HSE06 gives SmMoO4F [P21/c] (remark: 4f levels left out) a theoretical energy band gap of 5.49 eV.
r²SCAN gives chalcopyrite BeSnP2 a theoretical energy band gap of 1.21 eV.
HSE06 predicts that BiRuTe [P21/c, No. 14] has a theoretical energy band gap of 0.82 eV.
HSE06 predicts that MgHgTe2 [I-42d, No. 122] has a theoretical energy band gap of 1.63 eV.